Computed values

| Crystal | Symmetry | Case | Functional | Remark | Result |
|---|---|---|---|---|---|
| Si₃N₄ | - | primary knock-on nitrogen atom, β phase of Si₃N₄, site on a 3-fold axis coordinated by 3 Si, 182 atoms, T = 0 K, one 17.2 eV recoil event directed about 3° from [0001] and at 87° to a bond vector from the site, aimed 0.1 Å wide of the N atom 2.9 Å ahead | PBEsol on r2SCAN geometries | not checked against measurements | total formation energy of the relaxed residual defects 9.64 eV |
| hydroxylated monoclinic ZrO₂(-111) with 4.5 bridging OH nm⁻² | - | butylphosphonic acid adsorbed, surface cell area 1.33 nm², p = 10 Pa | transition-state theory on ωB97M-V//r2SCAN+rVV10 | not checked against measurements; includes a rearrangement of the surface | log10 of the equilibrium fractional coverage of the molecular (non-dissociated) precursor state at 250 °C, ignoring its reactions 0.0 |
| Ag | Fm-3m | freestanding 4.03-nm-thick (111)-oriented thin film, 17 ML, T = 300 K, I ∥ [10-1], atomic-sphere projection | r²SCAN | - | percentage of ballistic conductance due to states more than 75% localized within 5 Å of the surface 0.0 % |
| InGaZnO₄ quenched into the amorphous state at 270 K ps⁻¹ | - | O atom (bonded to 1 In, 1 Ga and 2 Zn; 2.50 Å from the defect) at interstitial H (charge -1; as H on metal; nearest metals In at 1.8 Å, Zn at 2.1 Å, In at 2.8 Å, Ga at 3.1 Å and Zn at 3.3 Å) | HSE06 on r2SCAN geometries | such values missed their lab check; a learned potential made the glass; usually not the lowest form at this charge; includes a lasting rearrangement of the glass | nuclear quadrupole coupling constant C_Q of ¹⁷O -3.73 MHz |
| a-GaZnO (Ga:Zn = 1:1) | - | Ga atom (bonded to 4 O; 2.52 Å from the defect) at interstitial H (charge -1; as a hydroxyl; nearest metals Ga at 2.4 Å, Ga at 2.5 Å, Zn at 2.5 Å, Ga at 2.7 Å and Ga at 2.9 Å) | HSE06 on r2SCAN geometries | such values missed their lab check; a learned potential made the glass; metals trap two of the electrons, and in HSE06 such forms are almost never as stable as charge +1; includes a lasting rearrangement of the glass; the sign means little, as η is near 1 | ⁷¹Ga C_Q -20.1 MHz |
| O at the Σ9 (111)/(-1-15)[1-10] asymmetric tilt grain boundary in fcc Cu | - | at interstitial sites, 3.01 atoms nm⁻² of solute | LAK + Landauer transport | the same calculation in r2SCAN missed its lab check on pure metals' clean boundaries; a lower structure may exist; may not be converged | RA_doped − RA_clean 0.367 fΩ m²; ASR (area-specific resistance) 0.513 fΩ m²; mean electron reflectance with the (111) grain as the incident side 36.1 %; mean electron reflectance with the (-1-15) grain as the incident side 36.9 %; Landauer conductance per unit area 0.7118 ×10¹⁵ S/m² |
| R3m InGaZnO₄ with 25% of the Ga atoms replaced by Sb (3.1×10²¹ cm⁻³) | - | layered Ga/Zn ordering, periodically repeated neutral impurities, r2SCAN lattice of the pure host crystal, spin-orbit coupling not included | r²SCAN | not checked against measurements | calculated center of gravity of the in-gap impurity band relative to the valence-band maximum 1.56 eV; calculated offset from the valence band maximum to the bottom of the in-gap dopant band 0.54 eV; calculated upper edge of the dopant-induced band in the gap with respect to the valence-band maximum 1.85 eV; filling factor of the impurity band within the energy gap 100 %; Sb character of the in-gap impurity band 30 %; total projected weight of the in-gap impurity states on Sb's neighbors 53 % |
| Cu on W sites at the (211) twin boundary in C11b WSi₂ | - | lowest-energy site, one solute atom per 0.85 nm² | r²SCAN | - | nearest Si neighbour distance from the Cu solute 2.45 angstrom; nearest W neighbour distance from the Cu solute 2.88 angstrom; Bader charge of the Cu solute -0.04 e; Voronoi polyhedral volume of the Cu solute atom 14.7 Å^3 |
| the gas-phase oxidative addition Ru(chd)(CO)2 + HI → RuH(chd)I(CO)2 | - | chd: 1,3-cyclohexadiene | collision theory for hard spheres 5 Å across | not checked against measurements; no saddle was found, and the real rate may be far lower; may be far slower at low pressure | log10 of the upper-bound bimolecular rate constant in cm³/(molecule·s) at 100 °C (high-pressure limit) -9.6; log10 of the upper-bound bimolecular rate constant in cm³/(molecule·s) at 200 °C (high-pressure limit) -9.6; log10 of the upper-bound bimolecular rate constant in cm³/(molecule·s) at 300 °C (high-pressure limit) -9.5; log10 of the upper-bound bimolecular rate constant in cm³/(molecule·s) at 400 °C (high-pressure limit) -9.5 |
| adsorbate-free Ir(111) | - | surface Ir atom (bonded to 9 Ir, and to Cl and Al of the adsorbate; 0.1 Å above the adsorbate-free surface's top heavy atom) beside intact adsorbed AlMeCl2, θ = 0.98 nm⁻² | RPBE ΔSCF on r2SCAN+rVV10 geometries | its lab check passed, but had no case like this | Ir 4f7/2 binding energy (referenced to the Fermi level, calibrated to one measured line) 60.57 eV; binding energy offset of the iridium 4f7/2 photoemission peak from the substrate's own peak -0.24 eV |
| HF-mediated Si–Ge bond scission in the SiGe model cluster Si(GeH₃)F₂-GeH₃ in water | - | extra explicit waters: 3, etchant: 1 M, mechanism: associative | r2SCAN-D4/SMD//B3LYP-D4 | this method missed its lab check; ωB97M-V's barriers for Ge and SiGe are far above those from measured etch rates | free energy of activation ΔG_act (25 °C, max. rise from reactants or any prior minimum) 56.3 kJ mol⁻¹; per-bond log10 TST rate (rate in s⁻¹) for 1 M etchant at T = 25 °C 2.9 |
| a-In–Ga–Zn–O with cation ratio In:Ga:Zn = 3:2:1 | - | O atom (bonded to 3 In and 1 Ga at 1.92 to 2.18 Å), defect-free, melt-quenched sample 1 | LAK on r2SCAN geometries | such values missed their lab check; a learned potential made the glass | nuclear quadrupole coupling constant C_Q of ¹⁷O 2.09 MHz |
| subsurface interstitial S under the Si-terminated tetragonal MoSi2(112) surface | - | 1.2 S atoms/nm², most stable site 2.15 to 4.3 Å deep | rev-vdW-DF2 | this method missed its lab check on pure metals; metastable, as a structure with a displaced host atom lies over 1 eV lower | reaction energy for H₂S(g) → S(absorbed) + H₂(g) (negative if exothermic) 4.95 eV; energy relative to the S adatom 6.34 eV |
| Si(OSiH₃)₂(OH)-CH₃ in an aqueous medium | - | starting structure, before any attack on the bond at the dash | B3LYP-D4/C-PCM | - | Si–C distance to the leaving group 1.836 angstrom |
| Ge in place of one Rh atom 0.5 Å below the Si-terminated MnP-type RhSi(011) surface | - | axes b < a < c, Ge relaxes off the site | RPBE on rescaled rev-vdW-DF2 geometries | the same calculation in rev-vdW-DF2 missed its lab check on pure metals; metastable, as the impurity lies lower away from the site | reaction energy ΔE for host + Ge(s) → Ge-substituted host + Rh(s) 1.70 eV |
| diamond cubic Si | Fd-3m | Mo at an interstitial site, charge +1, spin 1/2, about C3v symmetry, nucleus: Si with 4 Si at 2.34 to 2.35 Å, 4.83 Å from the atom with the most spin | PBEsol on HSE06 geometries | sensitive to the k-mesh; rough, as it's sensitive to the k-mesh; the isotropic part lacks core polarization | isotropic hyperfine constant a(²⁹Si) -15.8 MHz; b(²⁹Si) (A∥ = a + 2b) -4.19 MHz |
| short-circuited capacitor of (100)-oriented tetragonal Hf₀.₅Zr₀.₅O₂ (space group P42/nmc) with (110)-oriented molybdenum electrodes | - | 8 cation planes thick, ordered alloy, clamped to the polar phase's lattice, pseudocubic indices, fourfold axis in the plane along the polar phase's long axis, bcc Mo strained to fit the film, abrupt single-domain model | PBEsol on r2SCAN+rVV10 geometries | not checked against measurements | magnitude of the out-of-plane electric field in the film 0.1 MV/cm |
| a-SiO₂ with a surface OH coverage of 4.1 per nm² | - | 2,2,6,6-tetramethyl-3,5-heptanedione (enol) adsorbed, supercell area of 1.45 nm² | transition-state theory on optB88-vdW//r2SCAN+rVV10 | not checked against measurements; one patch of a glass that a learned potential made; the slab has a lower form | Arrhenius parameter Ea of molecular desorption at 250 °C 1.40 eV; log10 of the molecular desorption rate constant in s⁻¹ at 150 °C 1.7; log10 of the molecular desorption rate constant in s⁻¹ at 250 °C 5.0; log10 of the molecular desorption rate constant in s⁻¹ at 350 °C 7.1; log10 of the molecular desorption rate constant in s⁻¹ at 450 °C 8.7 |
| amorphous SiC:H dielectric whose H atomic fraction is 42% (represented by Si₄₀C₄₄H₆₀) | - | one NO molecule, most favorable site in one cell, center to nearest glass atom 2.91 Å before insertion, shortest contact after insertion 2.60 Å for O–H | rev-vdW-DF2 on r2SCAN+rVV10 geometries | not checked against measurements; the glass is a bond-switching model; the search can miss sites where the gas takes an electron or reacts | ΔE_sol (free gas → dissolved state, negative if exothermic) -0.38 eV |
| gas-phase dissociative electron attachment e⁻ + TaCl4(dmae) → TaCl3(dmae) + Cl⁻ | - | dmae: 2-dimethylaminoethoxo | r2SCAN-D4//ωB97X-D3(BJ) | not checked against measurements | 0 K thermochemical threshold energy 0.53 eV |
| gaseous InCl(AsH3) | - | name: (arsine)chloroindium | ωB97X-D3(BJ) | - | In–Cl distance 2.438 angstrom; In–As distance 3.307 angstrom; As–In–Cl interatomic angle 71 deg |
| a-In–Ga–Zn–O with cation ratio In:Ga:Zn = 2:1:1 | - | O atom (bonded to 2 In, 1 Ga and 1 Zn at 1.91 to 2.17 Å), defect-free, melt-quenched sample 2 | HSE06 on r2SCAN geometries | such values missed their lab check; a learned potential made the glass | nuclear quadrupole coupling constant C_Q of ¹⁷O -3.27 MHz |
| gas-phase reaction Hf(OiPr)4 + H2O → Hf(OH)(OiPr)3 + iPrOH | - | - | PBE0-D3(BJ) | - | magnitude of the imaginary frequency at the transition state 809 cm-1; d(O-H) of the breaking bond in the transition state 1.203 angstrom; d(Hf-O) of the breaking bond in the transition state 2.176 angstrom; forming O-H bond length in the transition state 1.199 angstrom; forming Hf-O bond length in the transition state 2.200 angstrom |
| a-In–Ga–Zn–O with cation ratio In:Ga:Zn = 4:1:1 | - | In atom (bonded to 5 O; to 4 O without the defect; 3.89 Å from the defect) at an O vacancy holding one H (charge -1; as H on metal; the missing O was bonded to 4 In; nearest metals In at 1.8 Å, In at 2.0 Å, In at 2.6 Å, In at 2.8 Å and In at 3.4 Å) | r²SCAN | such values missed their lab check, which had only other elements; a learned potential made the glass; it may ionize in a larger cell; metals trap two of the electrons, and in HSE06 such forms are almost never as stable as charge +1; the sign means little, as η is near 1 | nuclear quadrupole interaction constant C_Q(¹¹⁵In) 174 MHz; EFG asymmetry parameter η 0.98 |
| HfZrO4 | Pc | Mg on Hf's site, an ordered alloy, in its lowest form at each charge | DD-r2SCAN | not checked against measurements | (-1/-2) defect level above the top of the valence band 1.53 eV; ∂(ε(-1/-2) − E_VBM)/∂P 7 meV/GPa; pressure coefficient of the depth of the (-1/-2) charge transition level below the conduction band edge 7 meV/GPa |
| hydroxylated beta-Ga₂O₃ (010) surface with 5.8 terminal and 5.8 bridging OH groups per square nanometre | - | reaction O-H* + O-GaEt2* → (O)2GaEt* + C2H6 (later ligand exchange; following O-H* + GaEt3 → O-GaEt2* + C2H6; the grafted Ga is bonded to one O and one OH of the surface), surface supercell of 1.37 nm² | transition-state theory on RPBE//r2SCAN+rVV10 | r2SCAN+rVV10 missed its lab check on barriers | log10 of the rate constant in s⁻¹ at 100 °C 6.8; log10 of the rate constant in s⁻¹ at 200 °C 8.1; log10 of the rate constant in s⁻¹ at 300 °C 9.0; log10 of the rate constant in s⁻¹ at 400 °C 9.6 |
| the reaction CH2C(O)CHC(CH2)O* + O* → CH2C(O)CHC(CH)O* + OH* on Rh(111) | - | - | rev-vdW-DF2 | - | C–H distance in the transition state, breaking bond 1.53 angstrom; H-O bond length in the transition state (forming bond) 1.13 angstrom; magnitude of the TS imaginary frequency with the slab atoms held fixed 944 cm-1; q_Bader(ads) at the TS -1.35 e; change in forward activation energy on including zero-point energy -0.18 eV |
| clean NiAl(110) surface | - | Cl atom (bonded to Al and 2 Ni of the surface) of reacted Si2Cl6 (split into Cl5Si2 (on Ni) and Cl (on Al and Ni)), θ = 1.08 nm⁻² | r2SCAN ΔSCF on r2SCAN+rVV10 geometries | not checked against measurements; other products may be lower | ΔEB(Cl 2p3/2) relative to Si-bonded Cl in Si₂Cl₆ gas with the surface's pre-adsorption work function added -2.71 eV; Cl 2p3/2 binding-energy shift excluding final-state relaxation, relative to Cl bound to Si in gaseous Si₂Cl₆ and aligned to the vacuum level by adding the adsorbate-free work function 0.34 eV; Cl 2p3/2 final-state shift (screening part only) vs. Si-bonded Cl in Si₂Cl₆(g), after adding the adsorbate-free surface work function -3.05 eV |
| the reaction CHCCHCHCCH* → CHCCHCHCC* + H* on Ru(10-11) | - | - | harmonic transition-state theory on RPBE//rev-vdW-DF2 | - | log10 of the forward rate constant in s⁻¹ at 200 °C 7.1; log10 of the forward rate constant in s⁻¹ at 300 °C 8.1; log10 of the forward rate constant in s⁻¹ at 400 °C 8.8; log10 of the site-normalized backward rate constant in s⁻¹ at unit coverages, 300 °C 5.2; log10 of the reaction probability per gas-surface collision at 300 °C 0.0 |
| antiparallel bilayer SnSe₂ halfway between the AbC AcB and AbC BaC stackings | - | compressive normal stress of 1 GPa across the layers, letters run bottom to top, capital letters denote anions | HSE06-D3(BJ) on r2SCAN+rVV10 geometries | not checked against measurements; sensitive to the layer spacing, which this method didn't relax | enthalpy difference ΔH with respect to the AbC AcB stacking order 43.54 meV per unit cell |
| two-atom system of uncharged Na and Cs in free space | - | energies in the center-of-mass system, classical scattering by the repulsive branch of the lowest state identified | scalar-relativistic CCSD(T) | not checked against measurements; the basis may hold a barely bound electron too tightly | diffusion cross section at 3000 eV 0.529 Å² |
| periodic (100) heterostructure of rutile-structured TiO₂ and ZrO₂ | - | 1 and 1 cation planes in turn, stress-free, space group Cmc21 | r2SCAN+rVV10 | not checked against measurements | ECN of Ti 4.9; maximum displacement of titanium atoms from their ideal sites 0.24 angstrom; maximum displacement of oxygen atoms from their ideal sites 0.08 angstrom |